Simulation summary

According to r2SCAN + spin-orbit coupling, PdRhV in Cmcm has an orbital moments (spins along a, V) of 0.005 μB, an orbital moments (spins along a, Rh) of 0.016 μB and an orbital moments (spins along c, Rh) of 0.013 μB.